Computed values

ScInO<sub>3</sub> in No. 155 by DFT (PBEsol) => unit cell dimension a 5.394 Å, cell length c 14.43 Å, ρ<sub>calc</sub> 5.693 g/cm³, avg. NN distance r<sub>NN</sub> 2.090 Å, shortest bond length from In to its first coordination sphere 2.115 Å, longest In–neighbour distance in the first coordination sphere 2.264 Å
NiHgF<sub>3</sub> in No. 221 by DFT (PBEsol) => unit cell dimension a 4.001 Å, ρ<sub>calc</sub> 8.201 g/cm³, avg. NN distance r<sub>NN</sub> 2.166 Å
Sr2TiNbO6 in P4/mmm by DFT (PBEsol) => unit cell dimension a 5.591 Å, cell length c 3.970 Å, ρ<sub>calc</sub> 5.513 g/cm³, avg. NN distance r<sub>NN</sub> 2.138 Å, shortest bond length from Sr to its first coordination sphere 2.795 Å, longest Sr–neighbour distance in the first coordination sphere 2.801 Å
HfTaN<sub>2</sub> in No. 187, +0.5% uniaxial strain along [0001] by DFT (PBEsol) => unit cell dimension a 3.013 Å, cell length c 5.535 Å, ρ<sub>calc</sub> 14.78 g/cm³, avg. NN distance r<sub>NN</sub> 2.209 Å, shortest bond length from N to its first coordination sphere 2.195 Å, longest N–neighbour distance in the first coordination sphere 2.252 Å
HfO<sub>2</sub> in No. 29 by DFT (PBEsol) => unit cell dimension a 5.224 Å, b 5.019 Å, cell length c 5.042 Å, ρ<sub>calc</sub> 10.57 g/cm³, avg. NN distance r<sub>NN</sub> 2.062 Å; vs measured: HfO2 (phase not stated): density 10.01 g/cm³
BaPbZr<sub>2</sub>O<sub>6</sub> in No. 25 by DFT (PBEsol) => unit cell dimension a 4.166 Å, b 8.324 Å, cell length c 4.202 Å, ρ<sub>calc</sub> 7.099 g/cm³, avg. NN distance r<sub>NN</sub> 2.179 Å
HfSnSeS3, sheet, -1.6% uniaxial strain in its plane, at right angles to a shortest lattice vector by DFT (PBE) => unit cell dimension a 7.412 Å, b 12.84 Å, avg. NN distance r<sub>NN</sub> 2.586 Å, thickness d from the bottommost to the topmost atom 3.295 Å, shortest bond length from Sn to its first coordination sphere 2.582 Å, longest Sn–neighbour distance in the first coordination sphere 2.686 Å
ordered Mg<sub>0.2</sub>Cd<sub>0.2</sub>Zn<sub>0.6</sub>S in No. 160 by DFT-LDA => unit cell dimension a 3.845 Å, cell length c 47.59 Å, ρ<sub>calc</sub> 4.032 g/cm³, avg. NN distance r<sub>NN</sub> 2.326 Å
W<sub>3</sub>NbO<sub>8</sub> in No. 10 by DFT (PBE) => unit cell dimension a 4.998 Å, b 2.745 Å, cell length c 10.00 Å, ρ<sub>calc</sub> 9.352 g/cm³, avg. NN distance r<sub>NN</sub> 1.990 Å, β angle of the conventional unit cell 90.19 degrees
InGa<sub>3</sub>Al<sub>2</sub>N<sub>6</sub> in No. 8, +1% uniaxial strain along [100] by DFT (PBEsol) => unit cell dimension a 12.00 Å, b 3.201 Å, cell length c 7.610 Å, ρ<sub>calc</sub> 5.441 g/cm³, avg. NN distance r<sub>NN</sub> 1.933 Å, shortest bond length from In to its first coordination sphere 2.087 Å
SiCO<sub>4</sub> in No. 20, -3.6% uniaxial strain along [001] by DFT (PBEsol) => unit cell dimension a 6.299 Å, b 6.295 Å, cell length c 6.013 Å, ρ<sub>calc</sub> 2.900 g/cm³, avg. NN distance r<sub>NN</sub> 1.425 Å, shortest bond length from Si to its first coordination sphere 1.627 Å
WS<sub>3</sub> in No. 113 by DFT (PBE) (remark: doubtful) => unit cell dimension a 12.70 Å
Cu<sub>3</sub>Al in No. 123 by DFT (PBE) => unit cell dimension a 3.677 Å, cell length c 3.738 Å, ρ<sub>calc</sub> 7.148 g/cm³, avg. NN distance r<sub>NN</sub> 2.600 Å, shortest bond length from Al to its first coordination sphere 2.600 Å, longest Al–neighbour distance in the first coordination sphere 2.622 Å
CoFe in No. 38, -1% uniaxial strain along [001] by DFT (PBE) => unit cell dimension a 2.847 Å, b 4.017 Å, cell length c 11.93 Å, ρ<sub>calc</sub> 8.386 g/cm³, avg. NN distance r<sub>NN</sub> 2.426 Å, shortest bond length from Fe to its first coordination sphere 2.418 Å; vs measured: unstrained CoFe (wairauite, Pm-3m): density 8.2 g/cm³
ordered Ta<sub>0.25</sub>Nb<sub>0.75</sub>WMo in No. 8, +3% uniaxial strain along [100] by DFT (PBE) => unit cell dimension a 9.386 Å, b 6.389 Å, cell length c 7.118 Å, ρ<sub>calc</sub> 13.02 g/cm³, avg. NN distance r<sub>NN</sub> 2.717 Å, shortest bond length from Ta to its first coordination sphere 2.778 Å
Zn<sub>7</sub>Se<sub>2</sub>Te<sub>5</sub> in No. 160, -1.6% biaxial strain in the (0001) plane by DFT (PBE) => unit cell dimension a 4.220 Å, cell length c 74.05 Å, ρ<sub>calc</sub> 5.468 g/cm³, avg. NN distance r<sub>NN</sub> 2.574 Å, shortest bond length from Zn to its first coordination sphere 2.482 Å, longest Zn–neighbour distance in the first coordination sphere 2.675 Å